Computed values

F on O's site in amorphous InGaZnO4 (cooled at 270 K/ps), mean over 3 sites with 2 In + 1 Ga around the replaced O by hybrid DFT (HSE06) (remark: a learned potential made the glass; not checked against measurements; some of its traps are shallow in r2SCAN, and may ionise in a larger cell) => transition level ε(+/−) measured down from the CBM -0.50 eV